Simulation summary

| Formula | Space group | Method | Remark | Result |
|---|---|---|---|---|
| Cu2CdO4 | I4_1/a, #88 | r2SCAN+U+rVV10 | - | bulk elastic modulus 155 GPa |
| D03 Ta3W | - | r2SCAN | - | atomic volume 17.4 A^3/atom |
| TaGa2 | Pnma, #62 | r2SCAN | - | E_f -0.24 eV/atom |
| YCr(BO3)2 | R-3, #148 | r2SCAN+U | without scattering by spins | r2SCAN+U phonon thermal conductivity in the a direction at 300 K from Boltzmann transport theory 12.99 W/(m K); r2SCAN+U phonon thermal conductivity in the b direction at 300 K from the Boltzmann transport equation 12.99 W/(m K); κ_L along c at 300 K (r2SCAN+U, phonon BTE) 10.69 W/(m K); lattice thermal conductivity along the most conductive direction at 300 K (BTE, r2SCAN+U) 12.99 W/(m K); directionally averaged isotopically pure lattice thermal conductivity κ_lat at 300 K from the Boltzmann transport equation with r²SCAN+U 12.33 W/(m K) |